crystal & symmetry & case & method & remark & result \\
\hline
MnFe$_3$Ni & R3m, #160 & (11$\bar{2}$0)-oriented surface, 8.5 Å film & PET-OMat-S (machine-learned potential) & - & surface energy 2.49 J/m2 \\
Sc2Ag2Ti2Se5S3 & Cm & - & PET-OMAD-S (machine-learned potential) & - & energy of formation -1.16 eV/atom \\
RbAg$_2$FeV$_2$O$_8$ & P$\bar{3}$, #147 & neutral iron self-interstitial, 42-atom cell & DD-RSH-CAM & not the ground state & calculated gap between filled and empty levels 1.774 eV; net spin moment of the cell 17 μB; largest spin moment on one atom 4.403 μB \\
Mg$_2$Ir$_5$CoB$_2$ & P4/mbm, #127 & neutral cobalt vacancy defect, 40-atom cell, from the pure elements & r2SCAN meta-GGA & - & defect formation energy 1.44 eV \\
chalcopyrite Ga$_{0.5}$Al$_{0.5}$As & - & (1 1 0)-oriented surface, 18.0 Å film & DFT-LDA & doubtful: it includes the strain energy of another functional's geometry & surface energy 0.91 J/m2 \\
ordered In$_{0.875}$Ga$_{0.125}$Se & Cm, #8 & - & r2SCAN+D3(BJ)-ATM & - & hole mass (harmonic mean over directions) 0.239 m_e \\
ZrNiCuAl & P-3m1 & Hg substituting for Al (next to 6 Ni), 1 in 8 & rMS-RPBEl & - & density of states within about 0.4 eV of the Fermi level 0.565 states/eV per atom \\
TiPt$_5$ & Cmmm, #65 & (1 0 0)-oriented surface, 7.7 Å film & GGA-PBEsol & - & work function 5.22 eV \\
Co$_3$PdNi$_2$ & P4/mmm, #123 & (1 0 1)-oriented surface, 7.3 Å film & HISS & - & net moment 1.38 μB/atom \\
Co$_5$Pd$_3$ & R3m, #160 & (11$\bar{2}$0)-oriented surface, 5.2 Å film & MACE-MPA-0 (machine-learned potential) & - & surface energy 1.80 J/m2 \\
Co11Pb3Si2 & P4/mmm & - & HSE06 hybrid DFT & doubtful: it includes the strain energy of another functional's geometry & energy of mixing from Co11Si5 and Co11Pb5 in the Pm-3m structure 62.23 meV/atom \\
Ti3Pt & Pm-3n & Si substituting for Pt, 1 in 8 & GGA-PBEsol & - & substitution energy 0.39 eV \\
YAgAl & P$\bar{6}$2m, #189 & (10$\bar{1}$0)-oriented surface, 12.4 Å film & r2SCAN+SOC & - & density of states within about 0.2 eV of the Fermi level 0.668 states/eV per atom \\
MgIn$_2$Se$_4$ & I$\bar{4}$2m, #121 & - & HSE12 & - & calculated band gap 2.30 eV \\
kesterite Cu2ZnSnSe4 & I-4 & Sb substituting for Cu (site 1 of 2), 1 in 8 & SevenNet-l3i5 (machine-learned potential) & - & substitution energy 1.39 eV \\
Ti$_4$CoCu$_3$ & P4mm, #99 & silver dopant on a copper site (next to 2 Co, 6 Cu and 6 Ti), 1 in 12 & r2SCAN+SOC & doubtful: it includes the strain energy of another functional's geometry & substitution energy 0.51 eV \\